DFT results

- ordered Hg0.125Zn0.875S in P3m1, trigonal: r2SCAN electron effective mass 0.23 electron masses